{"formula": "CoSb2-type IrN2", "case": "+0.5% [010] uniaxial strain", "xc": "MS1", "hole mass (harmonic mean over directions) [m_e]": 0.398}
{"formula": "HfZr2Se6", "sg": "#163", "case": "-1% isotropic strain within the (0001) plane", "xc": "GLLB-SC", "hole mass (harmonic mean over directions) [m_e]": 0.293}